Calculations on Nb2Os (No. 164) with MS2 yield a density of states within about 0.2 eV of the Fermi energy of 0.416 states/eV per atom.

Calculations on Y2IrSi (No. 38) (ε_[001] = +1%, uniaxial) with HSE06 yield a density of states within about 0.2 eV of the Fermi energy of 0.477 states/eV per atom, a mean Fermi speed of 3.833 10⁵ m/s, a strain energy per atom of 0.570 meV/atom and a uniaxial stress σ (positive in tension) of 0.808 GPa.

With r2SCAN, we obtain for ZrVW4 (No. 216) (at the lattice parameters of ZrNbW4) a density of states within about 0.2 eV of the Fermi energy of 0.576 states/eV per atom, an isotropically averaged Drude plasma energy of 4.576 eV and a direction-averaged ρλ of 13.17 10⁻¹⁶ Ω m².

With HSE06, we obtain for Hf4C2AsSe (No. 187) a density of states within about 0.2 eV of the Fermi energy of 0.271 states/eV per atom.

Calculations on FeIr2Mg3 (P4/mmm) with PBEsol (remark: not the ground state) yield a density of states within about 0.2 eV of the Fermi energy of 0.634 states/eV per atom, a spin polarisation of the electronic states near the Fermi level of -57.65 %, a GH of 57.01 GPa, an E_VRH of 148.0 GPa, an elastic constant C11 of 148.7 GPa and an elastic constant C12 of 115.6 GPa.

Calculations on Mo2SSeTe2 (No. 6) (at the lattice parameters of Ti2SSeTe2) with rSCAN yield a density of states within about 0.2 eV of the Fermi energy of 0.431 states/eV per atom.

With vdW-DF3-opt1, we obtain for RuIr2 (No. 164) a density of states within about 0.2 eV of the Fermi energy of 0.915 states/eV per atom and a mean Fermi speed of 6.421 10⁵ m/s.

With BEEF-vdW, we obtain for Hf4AuC2S (No. 187) a density of states within about 0.2 eV of the Fermi energy of 0.520 states/eV per atom.

With r2SCAN+SOC, we obtain for BeCu2SnTe4 (No. 121) a density of states within about 0.2 eV of the Fermi energy of 0.089 states/eV per atom.

With LDA, we obtain for Sc3Zn2Ge (No. 164) a density of states within about 0.2 eV of the Fermi energy of 0.569 states/eV per atom.

Calculations on Pt2Ag5 (C2/m) with PBEsol yield a density of states within about 0.2 eV of the Fermi energy of 0.335 states/eV per atom, a GH of 46.45 GPa, an E_VRH of 126.8 GPa, a VRH Poisson's ratio of 0.365, a longitudinal acoustic velocity (polycrystalline average) of 3.987 km s⁻¹ and a polycrystalline shear wave velocity of 1.840 km s⁻¹.

Calculations on Pd2NiSn (Fm-3m) with PBEsol yield a density of states within about 0.2 eV of the Fermi energy of 0.571 states/eV per atom and a mean Fermi speed of 6.020 10⁵ m/s.

Calculations on Zr2TiPdSi4 (No. 6) with HSE06 yield a density of states within about 0.2 eV of the Fermi energy of 0.342 states/eV per atom.

With HSE12, we obtain for epsilon-titanium monoxide (under biaxial strain of +3% in the (0001) plane) a density of states within about 0.2 eV of the Fermi energy of 0.066 states/eV per atom, a strain energy per atom of 26.94 meV/atom and an average in-plane normal stress (+ tensile, − compressive) of 13.84 GPa.

Calculations on Nb3Ru (P4/mmm) with TPSS yield a density of states within about 0.2 eV of the Fermi energy of 0.672 states/eV per atom and a mean Fermi speed of 4.499 10⁵ m/s.

Calculations on CuAg (Pmmn) with r2SCAN+D3(BJ) yield a density of states within about 0.2 eV of the Fermi energy of 0.303 states/eV per atom and a mean Fermi speed of 10.82 10⁵ m/s.

With PBEsol, we obtain for Lu2S (No. 129) a density of states within about 0.2 eV of the Fermi energy of 0.621 states/eV per atom, a GH of 47.13 GPa, an E_VRH of 117.3 GPa, an elastic constant C11 of 136.3 GPa, an elastic constant C12 of 74.23 GPa and an elastic constant C13 of 48.59 GPa.

With rVV10, we obtain for SnGe2 (P-3m1) (+0.5% biaxial strain in the (0001) plane) a density of states within about 0.2 eV of the Fermi energy of 0.067 states/eV per atom.

Calculations on Sc2SeO (R-3m) with SOGGA yield a density of states within about 0.2 eV of the Fermi energy of 0.190 states/eV per atom and a mean Fermi speed of 2.756 10⁵ m/s.

With WC, we obtain for AuSn2 (C2/c) a density of states within about 0.2 eV of the Fermi energy of 0.415 states/eV per atom.

Calculations on B2Al2N3As (No. 25) with LAK yield a density of states within about 0.2 eV of the Fermi energy of 0.174 states/eV per atom.

Calculations on RuNiCuAl2 (No. 107) (under uniaxial strain of +2.4% in the [110] direction, other dimensions fixed) with PBEsol yield a density of states within about 0.2 eV of the Fermi energy of 0.458 states/eV per atom, an isotropically averaged Drude plasma energy of 5.072 eV, a direction-averaged ρλ of 10.45 10⁻¹⁶ Ω m², a strain energy per atom of 6.983 meV/atom and a uniaxial stress σ (positive in tension) of 7.306 GPa.

With vdW-DF-C09, we obtain for VMoSi4 (No. 12) a density of states within about 0.2 eV of the Fermi energy of 0.351 states/eV per atom.

Calculations on CuAl3 (No. 221) (at the lattice parameters of TiAl3) with r2SCAN+rVV10 yield a density of states within about 0.2 eV of the Fermi energy of 0.346 states/eV per atom, a mean Fermi speed of 12.64 10⁵ m/s, an isotropically averaged Drude plasma energy of 10.59 eV and a direction-averaged ρλ of 6.230 10⁻¹⁶ Ω m².